DFT results

We ran DD-PBE0 on HSE06 geometries on Ga on Si's site next to Ga on Si's site in diamond cubic Si (Fd-3m) (charge -1, spin 1/2, about D3d symmetry, nucleus: Si with 4 Si at 2.35 to 2.36 Å, 7.61 Å from the atom with the most spin, mean of 6 alike) and found that its net unpaired spin inside the atomic Voronoi polyhedron is 0.007 electrons.
When the H_i-O_i associate in ordered Hf0.5Zr0.5O2 (Pc) (polar orthorhombic phase, Hf and Zr in alternate (001) planes, charge 0, spin 1/2, about C1 symmetry, nucleus: Hf with 8 O at 2.10 to 2.64 Å, 2.13 Å from the atom with the most spin) is calculated with r²SCAN on HSE06 geometries (remark: this charge is never the stable one), the net unpaired spin inside the atomic Voronoi polyhedron is -0.002 electrons.
We ran DD-PBE0 on HSE06 geometries on the Al_Si-O_i associate in 4H-silicon carbide (4H polytype, charge 0, spin 1/2, on the quasi-cubic site of Si, about Cs symmetry, nucleus: Si with 4 C at 1.82 to 1.88 Å, 1.82 Å from the atom with the most spin, mean of 2 alike) and found that its net unpaired spin inside the atomic Voronoi polyhedron is 0.007 electrons.
When a F_As center in gallium arsenide (charge +1, spin 1/2, about Cs symmetry, nucleus: Ga with 3 As at 2.45 to 2.48 Å, with the most spin) is calculated with DFT-HSE06 (remark: this charge is never the stable one), the net unpaired spin inside the atomic Voronoi polyhedron is 0.407 electrons, the s-projected spin magnetization within the atom's PAW sphere is 0.097 electrons, the atomic p spin population ρ_p (PAW sphere) is 0.196 electrons and the N_d↑ − N_d↓ in the atom's PAW sphere is -0.001 electrons.
We ran PBEsol on HSE06 geometries on the Vac_Ge-Vac_Si associate in zinc blende Si0.5Ge0.5 (F-43m) (an ordered alloy, charge -3, spin 1/2, about C1 symmetry, nucleus: Ge with 3 Si at 2.42 to 2.45 Å, 3.41 Å from the atom with the most spin) (remark: sensitive to the k-mesh) and found that its net unpaired spin inside the atomic Voronoi polyhedron is 0.107 electrons.
When C on O's site next to C on O's site in alpha-quartz SiO2 (P3221) (charge +1, spin 1/2, about C1 symmetry, nucleus: Si with 3 O at 1.59 to 1.60 Å and 1 C at 1.88 Å, 3.08 Å from the atom with the most spin) is calculated with DFT-HSE06 (remark: this charge is never the stable one), the net unpaired spin inside the atomic Voronoi polyhedron is 0.042 electrons, the s-projected spin magnetization within the atom's PAW sphere is 0.010 electrons, the atomic p spin population ρ_p (PAW sphere) is 0.019 electrons and the N_d↑ − N_d↓ in the atom's PAW sphere is 0.008 electrons.
When O on N's site next to interstitial O in beta-Si3N4 (P63/m) (charge 0, spin 1/2, on the N site with 3 Si at a mean 1.73 Å, about Cs symmetry, nucleus: Si with 4 N at 1.71 to 1.77 Å, 2.92 Å from the atom with the most spin, mean of 2 alike) is calculated with PBEsol on HSE06 geometries, the net unpaired spin inside the atomic Voronoi polyhedron is 0.003 electrons.
When interstitial Ru in monoclinic HfO2 (P21/c) (charge +3, spin 1/2, about Ci symmetry, nucleus: Ru with 6 O at 1.98 to 2.18 Å and 2 Hf at 2.58 Å, part of the defect and with the most spin) is calculated with DD-PBE0 on HSE06 geometries, the net unpaired spin inside the atomic Voronoi polyhedron is 0.789 electrons.
We ran PBEsol on HSE06 geometries on the Vac_In-Vac_P associate in indium phosphide (charge -1, spin 1/2, about C3v symmetry, nucleus: P with 4 In at 2.56 Å, 6.32 Å from the atom with the most spin, mean of 6 alike) (remark: this charge is never the stable one) and found that its net unpaired spin inside the atomic Voronoi polyhedron is 0.007 electrons.
When a P_Al center in aluminum nitride (charge -1, spin 1/2, about Cs symmetry, nucleus: P with 2 N at 1.77 Å, part of the defect and with the most spin) is calculated with DFT-HSE06 (remark: this charge is never the stable one), the net unpaired spin inside the atomic Voronoi polyhedron is 0.502 electrons, the s-projected spin magnetization within the atom's PAW sphere is 0.028 electrons, the atomic p spin population ρ_p (PAW sphere) is 0.300 electrons and the N_d↑ − N_d↓ in the atom's PAW sphere is 0.010 electrons.
We ran DD-PBE0 on HSE06 geometries on N on O's site next to interstitial H in monoclinic ZrO2 (P21/c) (charge -1, spin 1/2, on the O site with 3 Zr at a mean 2.09 Å, about C1 symmetry, nucleus: Zr with 7 O at 2.03 to 2.30 Å, 3.97 Å from the atom with the most spin) (remark: this charge is never the stable one) and found that its net unpaired spin inside the atomic Voronoi polyhedron is 0.027 electrons.
When a Vac_Ga center in gallium phosphide (charge -2, spin 1/2, about C3v symmetry, nucleus: P with 4 Ga at 2.36 to 2.39 Å, 3.83 Å from the atom with the most spin, mean of 3 alike) is calculated with DD-PBE0 on HSE06 geometries, the net unpaired spin inside the atomic Voronoi polyhedron is 0.042 electrons.
When a vacancy of C in C (Fd-3m) (charge +1, spin 1/2, about C2v symmetry, nucleus: C with 3 C at 1.49 Å, 2.72 Å from the atom with the most spin, mean of 2 alike) is calculated with r²SCAN on HSE06 geometries, the net unpaired spin inside the atomic Voronoi polyhedron is -0.131 electrons.
We ran PBEsol on HSE06 geometries on the Vac_O-H_i associate in hafnon (hafnium silicate) (charge -2, spin 1/2, about C1 symmetry, nucleus: Si with 4 O at 1.58 to 1.64 Å, 3.23 Å from the atom with the most spin) and found that its net unpaired spin inside the atomic Voronoi polyhedron is 0.005 electrons.
When a Zn_Ga center in monoclinic gallium(III) oxide (charge +1, spin 1, on the Ga site with 4 O at a mean 1.84 Å, about Cs symmetry, nucleus: Ga with 6 O at 1.92 to 2.06 Å, 2.04 Å from the atom with the most spin, mean of 2 alike) is calculated with r²SCAN on HSE06 geometries, the net unpaired spin inside the atomic Voronoi polyhedron is -0.006 electrons.
We ran PBEsol on HSE06 geometries on Cu on Ti's site in tetragonal SrTiO3 (I4/mcm) (charge -2, spin 1/2, about C1 symmetry, nucleus: Ti with 6 O at 1.80 to 2.06 Å, 3.86 Å from the atom with the most spin) (remark: some of the distortion may be the host's own) and found that its net unpaired spin inside the atomic Voronoi polyhedron is 0.005 electrons.